Calculated properties

amorphous In-Ga-Zn oxide (In:Ga:Zn = 2:1:3), Zn atom (neighbours O at 1.98, 2.01, 2.03 and 2.03 Å; nearest metal Zn at 2.90 Å; 1.84 Å from the defect) at an O vacancy (charge +2; the missing O was bonded to 1 In, 1 Ga and 2 Zn; nearest metals Zn at 1.8 Å, In at 2.1 Å, Zn at 2.5 Å, Ga at 2.7 Å and Zn at 3.1 Å) | HSE06 ΔSCF on r²SCAN geometries (remark: not checked against measurements; a learned potential made the glass; includes a lasting rearrangement of the glass; without the cell's charged background, about 0.2 eV higher per unit of positive charge) | core-level Zn 2p binding-energy shift (relative to its element's mean in the defect-free film) 0.92 eV
amorphous In-Zn mixed oxide with a molar In-to-Zn ratio of 1:3, Zn atom (with a share of the trapped electrons; neighbours O at 1.98, 2.06 and 2.07 Å; nearest metal Zn at 2.61 Å; 1.7 Å from the defect) at an O vacancy (charge 0; the missing O was bonded to 1 In and 3 Zn; nearest metals Zn at 1.7 Å, Zn at 1.8 Å, In at 2.0 Å, Zn at 2.4 Å and In at 3.3 Å) | HSE06 ΔSCF on r²SCAN geometries (remark: not checked against measurements; a learned potential made the glass) | core-level Zn 2p binding-energy shift (relative to its element's mean in the defect-free film) 0.16 eV
amorphous InGaZnO_x (In/Ga/Zn molar ratio 1/3/6), Zn atom (neighbours O at 1.82, 1.89 and 1.97 Å; nearest metal Ga at 2.81 Å; 2.3 Å from the defect) at an O vacancy (charge +2; the missing O was bonded to 4 Zn; nearest metals Zn at 2.2 Å, Zn at 2.3 Å, Zn at 2.5 Å, Zn at 2.6 Å and Zn at 2.7 Å) | r²SCAN ΔSCF (remark: not checked against measurements; a learned potential made the glass; without the cell's charged background, about 0.2 eV higher per unit of positive charge) | core-level Zn 2p binding-energy shift (relative to its element's mean in the defect-free film) 1.15 eV
amorphous-phase InGaZnO₄, Zn atom (with a share of the trapped electrons; neighbours O at 1.97, 2.01 and 2.14 Å; nearest metal Ga at 2.49 Å; 1.62 Å from the defect) at an O vacancy holding one H (charge -1; as H on metal; the missing O was bonded to 2 Ga and 1 Zn; nearest metals Ga at 1.6 Å, Zn at 1.6 Å, Ga at 1.9 Å, Zn at 3.6 Å and Ga at 3.8 Å) | HSE06 ΔSCF on r²SCAN geometries (remark: not checked against measurements; a learned potential made the glass; metals trap two of the electrons, and in HSE06 such forms are almost never as stable as charge +1; includes a lasting rearrangement of the glass; without the cell's charged background, about 0.2 eV higher per unit of positive charge) | core-level Zn 2p binding-energy shift (relative to its element's mean in the defect-free film) -0.01 eV